Calculated properties

| crystal | case | functional | remark | result |
|---|---|---|---|---|
| atomic phosphorus overlayer on the cobalt (0001) surface | 0.85 nm² cell | optB88-vdW//rev-vdW-DF2 | not checked against measurements | integral formation energy per adsorbate at 1.2 nm⁻², PH₃(g)/H₂(g) references -1.47 eV; integral formation energy per adsorbate at 4.7 nm⁻², PH₃(g)/H₂(g) references -1.47 eV; integral formation energy per adsorbate at 7.1 nm⁻², PH₃(g)/H₂(g) references -1.36 eV; integral formation energy per adsorbate at 9.4 nm⁻², PH₃(g)/H₂(g) references -1.28 eV; integral formation energy per adsorbate at 10.6 nm⁻², PH₃(g)/H₂(g) references -1.23 eV; integral formation energy per adsorbate at 11.8 nm⁻², PH₃(g)/H₂(g) references -1.18 eV |
| CN adlayer on the Mo/Si-terminated (110) surface of tetragonal MoSi₂ | 1.25 nm² cell | rev-vdW-DF2 | not checked against measurements; at best metastable in rev-vdW-DF2 | Ē_f per adsorbate (θ = 8.0 nm⁻², zero of energy: CH₄(g), NH₃(g), H₂(g)) 2.69 eV |
| NH adlayer/ε-TaN(10-11) (N-terminated) | 1.12 nm² cell | RPBE//rev-vdW-DF2 | not checked against measurements; the surface itself rearranges | integral formation energy per adsorbate at 12.5 nm⁻², NH₃(g)/H₂(g) references 0.56 eV |
| atomic phosphorus overlayer on the rhodium (211) surface | 1.07 nm² cell | r2SCAN+rVV10//rev-vdW-DF2 | the slab's lower magnetic state isn't used | integral formation energy per adsorbate at 0.9 nm⁻², PH₃(g)/H₂(g) references -3.16 eV; integral formation energy per adsorbate at 3.7 nm⁻², PH₃(g)/H₂(g) references -2.97 eV; integral formation energy per adsorbate at 5.6 nm⁻², PH₃(g)/H₂(g) references -2.75 eV; integral formation energy per adsorbate at 7.5 nm⁻², PH₃(g)/H₂(g) references -2.49 eV; integral formation energy per adsorbate at 9.4 nm⁻², PH₃(g)/H₂(g) references -2.19 eV; integral formation energy per adsorbate at 11.2 nm⁻², PH₃(g)/H₂(g) references -1.91 eV |
| CHC adsorbed on Mo(111) | 1.2 nm² cell | rev-vdW-DF2 | the surface itself rearranges | integral formation energy per adsorbate at 13.3 nm⁻², CH₄(g)/H₂(g) references 2.88 eV |
| atomic carbon overlayer on the iridium (211) surface | 1.09 nm² cell | optB88-vdW//rev-vdW-DF2 | the surface itself rearranges | integral formation energy per adsorbate at 16.4 nm⁻², CH₄(g)/H₂(g) references 2.29 eV; integral formation energy per adsorbate at 17.4 nm⁻², CH₄(g)/H₂(g) references 2.35 eV |
| CHC* on Ni-terminated δ-Ni₂Si(100) (b < a < c) | 1.05 nm² cell | r2SCAN+rVV10//rev-vdW-DF2 | not checked against measurements; the surface itself rearranges; at best metastable in rev-vdW-DF2 | integral formation energy per adsorbate at 11.5 nm⁻², CH₄(g)/H₂(g) references 4.42 eV |
| atomic fluorine overlayer on ZrSi₂(021) (Si termination, c < a < b) | 0.92 nm² cell | RPBE//rev-vdW-DF2 | not checked against measurements | adlayer formation energy per adsorbate at 1.1/nm², with gas-phase F₂ as the reference state -3.87 eV |
| CH₃C adsorbed on Co/Si-terminated CoSi₂(110) | 1.21 nm² cell | r2SCAN+rVV10//rev-vdW-DF2 | not checked against measurements; the surface itself rearranges; a forced packing, past saturation; may include the slab's own magnetism | integral formation energy per adsorbate at 10.7 nm⁻², CH₄(g)/H₂(g) references 2.72 eV |
| adlayer of dmap on Ni(111) | 1.32 nm² cell, dmap: 1-dimethylamino-2-propoxide | rev-vdW-DF2 | not checked against measurements | mean energy of formation per adspecies at a surface density of 0.8 nm⁻², relative to CH₄, H₂O, NH₃ and H₂ gases 3.03 eV; mean energy of formation per adspecies at a surface density of 1.5 nm⁻², relative to CH₄, H₂O, NH₃ and H₂ gases 3.15 eV; mean energy of formation per adspecies at a surface density of 2.3 nm⁻², relative to CH₄, H₂O, NH₃ and H₂ gases 3.32 eV; mean energy of formation per adspecies at a surface density of 3.0 nm⁻², relative to CH₄, H₂O, NH₃ and H₂ gases 3.69 eV; mean energy of formation per adspecies at a surface density of 3.8 nm⁻², relative to CH₄, H₂O, NH₃ and H₂ gases 3.92 eV |
| an adlayer of CHC on Al-terminated Al3Ti(110) | 1.4 nm² cell | rev-vdW-DF2 | not checked against measurements; the surface itself rearranges | integral formation energy per adsorbate at 4.3 nm⁻², CH₄(g)/H₂(g) references 2.84 eV; integral formation energy per adsorbate at 5.0 nm⁻², CH₄(g)/H₂(g) references 2.86 eV; integral formation energy per adsorbate at 5.7 nm⁻², CH₄(g)/H₂(g) references 2.94 eV; integral formation energy per adsorbate at 7.1 nm⁻², CH₄(g)/H₂(g) references 3.05 eV |
| an adlayer of atomic O on Si-terminated C49-TiSi2(021) (axes a < c < b) | 1.36 nm² cell | optB88-vdW//rev-vdW-DF2 | not checked against measurements; the surface itself rearranges; may be far too high, as forms that rebuild the surface were set aside | adlayer formation energy per adsorbate at 14.7/nm², with gas-phase O₂ as the reference state -3.80 eV; adlayer formation energy per adsorbate at 16.9/nm², with gas-phase O₂ as the reference state -3.81 eV |